DFT results

beta-Si3N4 [P63/m], Pb on Si's site, neutral, 1e20 defects/cm³, averaged over directions | PBEsol (partly with r²SCAN force constants) + T-matrix and Boltzmann transport (remark: the same calculation in r2SCAN missed its lab check; this method makes the pure crystal's conductivity far too high) | added thermal resistivity at 300 K: 16 m K/kW
ZnInGaO4 [R3m], P-on-In substitution, ordered approximant, 1e20 defects/cc, each with charge +2, excl. free-carrier scattering, directional avg. | PBEsol (partly with r²SCAN force constants) + T-matrix and Boltzmann transport (remark: the same calculation in r2SCAN missed its lab check on dopants that give free carriers; the defect's scattering is probably a little low; the real, disordered material conducts heat much less well; probably a little high, from the phonon mesh) | added thermal resistivity at 300 K: 11 m K/kW